(310)-oriented Pb3La4 surface [I-43d, no. 220] / r2SCAN+rVV10 / surface energy per unit area 1.06 J m⁻²